compound  space group  method  remark  result  expt.
LaTiTaO₆  No. 163  G0W0+BSE  doubtful  lowest direct exciton binding energy 0.837 eV; EX (lowest bright state) 4.746 eV; real part of the complex refractive index at 589 nm with excitonic effects 2.197  -
MoRh₂  No. 194  HSE  -  calculated bandgap 0.00 eV  band gap = 0 eV (ε, hexagonal, a metal, no gap)
RbKO  No. 216  MVS  -  electron effective mass 0.41 m₀  -
HfRh₂Cu  No. 123  TPSS  -  volume 14.6 A^3/atom  -
LuCoC  No. 131  r²SCAN  -  magnetization M 0.37 μB per atom  -
Ag₂YGaSe₄  No. 82  GGA-PBEsol  -  B0 55 GPa  -
CaMg₂Sb₂  No. 164  revPBE0  -  calculated direct band gap 2.724 eV  -
MgHg₂Sn₂Se₅  No. 160  HSE  -  volume 24.4 A^3/atom  -